Computed values

Formula	Space group	Case	Functional	Remark	Result
hafnon (HfSiO4)	-	substitutional germanium impurity at the hafnium site, charge +1, spin 1/2, about C1 symmetry, nucleus: O with 1 Si at 1.64 Å and 2 Hf at 2.15 to 2.24 Å, 2.53 Å from the atom with the most spin	r2SCAN on HSE06 geometries	in a test radical the isotropic part was over 25% off the all-electron value	¹⁷O isotropic hyperfine coupling constant -22.4 MHz; ¹⁷O anisotropic hfi parameter (A∥ − a)/2 -21.3 MHz
rearranged form of amorphous SiO2 with OH, then modified (OH replaced by Cl: 0.7 per nm²)	-	recoil ejection of Cl from the surface, kick along the outward normal to the Cl atom, which has 1 Cl-Si bond to the surface and lies 0.81 Å below the highest atom, 1.45 nm² cell at 0 K	r2SCAN+rVV10 on r2SCAN geometries	not checked against measurements; a learned potential made the glass	E_removal (neutral Cl to infinite separation, unrelaxed) 5.11 eV
ScAl	Pm-3m	Ta migration by the vacancy mechanism, on Al's site, paired with a vacancy of Al	r2SCAN	not checked against measurements; the whole cell distorts, so it may depend on the cell's size; an upper bound; activation energies built on it missed their lab check	migration barrier in all three dimensions 2.90 eV; peak energy of the highest impurity–vacancy exchange step, measured from the most strongly bound impurity–vacancy pair 2.36 eV
additional Cl atom in a-Mo2C	-	averaged over the simulated samples, no tunneling contribution	RPBE + harmonic transition-state theory on rescaled r2SCAN geometries and vibrations	not checked against measurements; a site's energy may be too low, if the glass itself settled; a most stable site has a host atom moved to another place, and a lower one may have been missed; an unconverged hop may be higher; the glass itself settled at a site, which makes this unsure; mostly host atoms move at a saddle, so the prefactor is poor; for H in metallic glasses such barriers are mostly above the measured ones; a learned potential made the glass; may be off by several orders of magnitude	log10 of the diffusion coefficient in m²/s at 25 °C -60.9; log10 of the diffusion coefficient in m²/s at 100 °C -50.0; log10 of the diffusion coefficient in m²/s at 400 °C -30.8
clean W(110)	-	O atom (bonded to H and S) of intact adsorbed MeSO3H, surface concentration Γ = 0.88 nm⁻²	r2SCAN ΔSCF on r2SCAN+rVV10 geometries	not checked against measurements; at best metastable, as a reacted form is lower	core-level O 1s binding-energy shift (relative to O bonded to H and S in gaseous MeSO3H, after adding the adsorbate-free surface's work function) -2.17 eV; initial-state part of the O 1s shift (relative to O bonded to H and S in gaseous MeSO3H, after adding the adsorbate-free surface's work function) 0.77 eV; final-state (screening) part of the O 1s shift (relative to O bonded to H and S in gaseous MeSO3H, after adding the adsorbate-free surface's work function) -2.94 eV
In-Ga-O in the amorphous phase (In:Ga at. ratio 2:1)	-	O atom (bonded to 2 In and 1 Ga; 3.20 Å from the defect) at interstitial H (charge +1; as a hydroxyl; nearest metals In at 2.5 Å, In at 2.6 Å, In at 2.8 Å, Ga at 2.9 Å and In at 3.0 Å)	r2SCAN	not checked against measurements; a learned potential made the glass; includes a lasting rearrangement of the glass; without the cell's charged background, about 0.2 eV higher per unit of positive charge; with the core hole its sign may differ	O 1s BE shift (initial state only) vs. mean O BE of the defect-free film -0.46 eV; O 1s binding energy shift in the initial-state approximation, relative to the same atom without the defect 0.08 eV
In-Ga-O in the amorphous phase (In:Ga at. ratio 1:2)	-	O atom (bonded to 2 In and 1 Ga; to 1 In and 2 Ga without the defect; 3.20 Å from the defect) at an O vacancy holding one H (charge -1; as H on metal; the missing O was bonded to 3 Ga; nearest metals Ga at 1.6 Å, Ga at 2.1 Å, Ga at 2.9 Å, In at 3.1 Å and In at 3.4 Å)	r2SCAN	such values missed their lab check; a learned potential made the glass; metals trap two of the electrons, and in HSE06 such forms are almost never as stable as charge +1; includes a lasting rearrangement of the glass; the sign means little, as η is near 1	oxygen-17 quadrupolar coupling C_Q -4.97 MHz; ηQ 0.90
θ-TaN(0001), with a full layer of NH in the places of the next N	-	reaction N-H* + MoO2Cl2 → N-MoO2Cl* + HCl (first ligand exchange), 0.89 nm² cell	RPBE//r2SCAN+rVV10	not checked against measurements; a structure isn't fully relaxed; its electronic state is in doubt	E_ads before reaction (negative = bound) -0.05 eV; energy of the adsorbed products relative to the separated reactants, before desorption -0.09 eV; energy needed to release the adsorbed product into the gas phase 0.10 eV
nitrogen substituting for oxygen in amorphous gallium zinc oxide with Ga:Zn = 1:2	-	-	HSE06	a learned potential made the glass; not checked against measurements, and a related check on crystals missed; a single hole may be bound too weakly	σ of ε(+1/0) over sites 0.42 eV; σ of ε(0/-1) over sites 0.33 eV; standard deviation across defect sites of the +1/0 thermodynamic transition level measured from the valence band edge 0.43 eV; standard deviation across defect sites of the 0/-1 thermodynamic transition level measured from the valence band edge 0.36 eV
Ge_Mg-doped MgZnO2 (Pmc21) at 6.25% site fraction, 1.3×10²¹ Ge/cm³	-	ordered alloy, periodically repeated neutral dopants, lattice constants fixed at the undoped r2SCAN values	r2SCAN	not checked against measurements	average relative change in lattice parameter for an unconstrained cell 0.210 %; lattice strain along a if the cell were freed -0.177 %; Δb/b₀ on relaxing the cell -0.238 %; Δc/c upon cell relaxation 1.045 %; dopant-induced linear strain normalized to dopant density 1.59 Å³; computed strain-induced band-gap shift (dopant lattice strain only) -0.035 eV
reactant complex of the gas-phase protolysis WHCp2Cl + HCl → WCp2Cl2 + H2	-	multiplicity: singlet	ωB97M-V//ωB97X-D3(BJ)	not checked against measurements	298 K enthalpy referenced to the isolated reactants -33.7 kJ mol⁻¹
zinc-blende Si0.5Ge0.5	F-43m	vanadium in an interstitial position, an ordered alloy, charge 0, spin 1/2, about C3v symmetry, nucleus: Si with 4 Ge at 2.40 Å, 8.21 Å from the atom with the most spin, mean of 6 alike	PBEsol on HSE06 geometries	the ground state is unsure	net unpaired spin inside the atomic Voronoi polyhedron -0.001 electrons
TiB2	P6/mmm	C at a vacancy trap on the B sublattice, C adjacent to 3 B, counting the cost of creating the vacancy, diamond as C source, pure B as sink for the removed atom	RPBE on rescaled r2SCAN geometries	not checked against measurements	E_sol (no ZPE) 1.43 eV
ZrSi2	Cmcm	substitutional zinc impurity at the zirconium site, element-rich limits at μi = μi(pure element) or where a vacancy formation energy reaches zero, other compounds neglected	PBEsol on r2SCAN geometries	not checked against measurements	defect formation energy of dissolved Zn, Zr-rich chemical potentials, bulk Zn reference 4.22 eV; defect formation energy of dissolved Zn, Si-rich chemical potentials, bulk Zn reference 1.94 eV
pristine (10-10) face of AlN	-	ordered monolayer of the sulfonic acid C4H10O3S (R-SO3H → RSO3* + H*, R = butyl, H* on a surface anion), 4.32 molecules/nm², 2 per cell	r2SCAN+rVV10 on rev-vdW-DF2 geometries	this kind of calculation missed its lab check; such changes were mostly too negative	coating-induced vacuum level shift without band bending -0.18 eV
reaction MoCp(CO)2(NO)* + O* → Mo(cyclo[CCHCHCHCH])(CO)2(NO)* + OH* on Mo(110) precovered with 4.6 O per nm²	-	surface cell area 1.75 nm²	r2SCAN+rVV10//rev-vdW-DF2	the same calculation in rev-vdW-DF2 missed its lab check on clean surfaces' barriers; the barrier may be too high, as the path starts above the reactants' lowest state; the clean surface's cell may differ in width	transition-state destabilisation relative to the clean surface, both energies referenced to the gas (positive = less stable) 0.63 eV
LiNbO3-type LiTaO3	-	carbon in an interstitial position	DD-RSH-CAM	a lower state may be missing; a charge may not be stable; this method missed its lab check	(2-/-) defect level below the bottom of the conduction band 1.20 eV
amorphous In-Ga-Zn oxide (In:Ga:Zn = 2:1:2)	-	O atom (bonded to 1 In and 2 Ga; 3.19 Å from the defect) at an O vacancy (charge +2; the missing O was bonded to 2 In and 1 Ga; nearest metals Ga at 2.0 Å, In at 2.4 Å, In at 2.4 Å, Zn at 3.1 Å and Ga at 3.3 Å)	r2SCAN	such values missed their lab check; a learned potential made the glass	oxygen-17 quadrupolar coupling C_Q 5.03 MHz; ηQ 0.56
NbN	P-6m2	iridium in an interstitial position	r2SCAN	not checked against measurements	solution energy of Ir relative to bulk Ir 11.23 eV
amorphous Si2N2O with surface concentrations [NH2] = 1.7 nm⁻², [OH] = 3.4 nm⁻² and [NH] = 3.4 nm⁻²	-	etch step (*N)(*O)2SiF + HCl(g) → (*N)(*O)SiClF + *OH (HCl breaking the Si-O back bond), at the Si initially bonded to F (1.59 Å), O (1.62 Å), O (1.62 Å) and N (1.70 Å), breaking its 1.62 Å bond, 1.18 nm² cell	HSE06-D3(BJ)//r2SCAN+rVV10	r2SCAN+rVV10 missed its lab check on barriers; its edge-sharing tetrahedra may be unusually reactive; one patch of a glass that a learned potential made; one site of one small amorphous model; the surface is metastable, as it has a lower form	saddle-point energy relative to the separated-reactant asymptote 0.61 eV; back-reaction barrier 0.43 eV
V2N	P-31m	Ag migration by the interstitial mechanism	optB86b-vdW on r2SCAN geometries	not checked against measurements	Em in the (001) plane 1.57 eV; migration barrier in all three dimensions 3.04 eV; highest saddle-point energy along the Ag diffusion path relative to bulk Ag 8.25 eV
amorphous InGaZnO4 with 6.9 OH per nm²	-	N atom (in C8H23N2Si; bonded to 2 C and Si, and to Ga of the surface) of reacted SiH2(NEt2)2 (turned into C8H23N2Si (with H from the slab, on Ga and O)), coverage 0.43 per nm²	r2SCAN ΔSCF on r2SCAN+rVV10 geometries	not checked against measurements; one small patch, and a learned potential made the glass; the surface is metastable, as it has a lower form; other products may be lower	N 1s chemical shift of binding energy relative to N bonded to 2 C and Si in free-molecule SiH2(NEt2)2 0.15 eV; initial-state part of the N 1s shift (relative to N bonded to 2 C and Si in gaseous SiH2(NEt2)2) 1.41 eV; final-state (screening) part of the N 1s shift (relative to N bonded to 2 C and Si in gaseous SiH2(NEt2)2) -1.26 eV
InAs	F-43m	(111)[11-2] shear test under a steady hydrostatic tensile preload of 2 GPa, otherwise free to deform, stress and strain zeroed after preloading	r2SCAN	-	ΔH_strain at 42% shear strain 231.5 meV per atom; ΔH_strain at 45.5% shear strain 259.2 meV per atom; ΔH_strain at 49% shear strain 286.0 meV per atom
In-Zn-O in the amorphous phase (In:Zn at. ratio 1:2)	-	Zn atom (neighbours O at 1.84, 1.92 and 1.93 Å; nearest metal Zn at 2.79 Å; 2.15 Å from the defect) at an O vacancy (charge +2; the missing O was bonded to 2 In and 2 Zn; nearest metals Zn at 2.2 Å, In at 2.5 Å, Zn at 2.6 Å, In at 2.6 Å and Zn at 3.3 Å)	HSE06 ΔSCF on r2SCAN geometries	not checked against measurements; a learned potential made the glass; without the cell's charged background, about 0.2 eV higher per unit of positive charge	Zn 2p XPS binding energy shift vs. the mean over Zn atoms in the defect-free film 0.93 eV
gaseous YCl3(NMe3)	-	name: trichloro(trimethylamine)yttrium	ωB97M-V//ωB97X-D3(BJ)	-	cation ΔE_relax (neutral geometry → loosely bound fragments) -1.79 eV
MoC	P-6m2	dissolved Zn, rich limits set by the pure elements or spontaneous vacancies, ignoring other compounds	RPBE on r2SCAN geometries	not checked against measurements	equilibrium Ea for interstitial diffusion from the ground-state site, Mo-rich 4.48 eV; equilibrium Ea for interstitial diffusion from the ground-state site, C-rich 4.85 eV
beta-Ga2O3	C2/m	substitutional calcium impurity at the gallium site complexed with a vacancy on the oxygen sublattice, charge +3, spin 1, on the Ga site with 4 O at a mean 1.84 Å and the O site with 3 Ga at a mean 1.91 Å, about C1 symmetry, nucleus: Ga with 4 O at 1.81 to 1.91 Å, 1.91 Å from the atom with the most spin, mean of 2 alike	r2SCAN on HSE06 geometries	-	⁶⁹Ga quadrupolar coupling constant CQ 29.0 MHz; net unpaired spin inside the atomic Voronoi polyhedron -0.008 electrons
the reaction NH3* → NH2* + H* on Si-terminated TaSi2(10-12) precovered with 7.9 N per nm²	-	1.53 nm² cell	r2SCAN+rVV10//rev-vdW-DF2	the same calculation in rev-vdW-DF2 missed its lab check on clean surfaces' barriers; the barrier may be too high, as the path starts above the reactants' lowest state; the surface itself rearranges; the layer rearranges into a higher form than its reference, and a lower one may exist; the search may have missed a lower arrangement of the layer; may include a further rebuilding of the surface; any barrier to entering the layer is left out	transition-state level on the energy profile, with the gas-phase reactant as zero -0.35 eV
gaseous Mo(NtBu)(NH2)2	-	name: diamido(tert-butylimido)molybdenum	binary-encounter-Bethe (BEB) theory on G0W0 levels//ωB97X-D3(BJ)	not checked against measurements; a ground state's spin is unsure	peak total electron-impact ionisation cross-section 26.8 Å²; peak position of the electron-impact ionization cross section 70 eV
hydroxylated m-HfO2(-111) slab with 2.3 singly coordinated and 2.3 bridge-bonded OH groups per nm² of surface	-	Cl atom (in Cl2OV; bonded to V, and to Hf of the surface) of the adsorbed product of the step O-H* + VOCl3 → O-VOCl2* + HCl, surface concentration Γ = 0.76 nm⁻²	r2SCAN+rVV10	the product may have lower forms	d_Cl-V 2.35 angstrom; interatomic distance of the Cl-Hf bond (adsorbate to substrate) 2.67 angstrom; height above the topmost non-hydrogen atom of the adsorbate-free surface 0.8 angstrom
the reaction CH4* → CH3* + H* on Al-terminated D023-ZrAl3(110)	-	-	r2SCAN+rVV10//rev-vdW-DF2	the same calculation in rev-vdW-DF2 missed its lab check	forward activation barrier from the adsorbed reactant 1.42 eV; transition-state level on the energy profile, with the gas-phase reactant as zero 1.29 eV
gaseous GeCl3(hfac)	-	name: trichloro(hexafluoroacetylacetonato)germane	ωB97X-D3(BJ)	-	Hirshfeld charge of the germanium atom 0.49 e; lowest Hirshfeld (stockholder) charge at any one chlorine centre -0.09 e; most positive stockholder (Hirshfeld) charge of any Cl atom -0.08 e; Hirshfeld charge on the hexafluoroacetylacetonate (hfac) ligand -0.21 e